Computed values

PBEsol predicts that YRhAl (space group Pnma) has a 300 K nanowire resistivity for a square cross section 8 nm on a side of 36.4 micro-ohm cm.